Simulation summary

Calculations on HfRhPdZn [F-43m] with r2SCAN meta-GGA yield a n(Zn 3d) per atom summed over filled states of 10 and a centre of gravity of the occupied Zn 3d states with respect to the Fermi energy of -7.41 eV.
Calculations on Pt5Ga [Cmmm] with r2SCAN meta-GGA yield a real part of the relative permittivity at 633 nm of -11 and an absorptive part ε2 of the complex permittivity for 633 nm light of 33.
Calculations on C8H9F8N4NiP [C2/c] with r²SCAN+rVV10 yield a mean local plus induced spin moment per Ni atom of 2 μB.
With r2SCAN meta-GGA, we obtain for NaPbTi2O6 [C2/c] a Vzz(Na) of -1.10 ×10²¹ V/m², an EFG asymmetry parameter η at the Na site of 0.69, a Na NQCC (absolute value) of 2.77 MHz, a highest Na NQR frequency of 1.49 MHz, a Vzz(Pb) of 8.92 ×10²¹ V/m² and an EFG asymmetry parameter η at the Pb site of 0.94.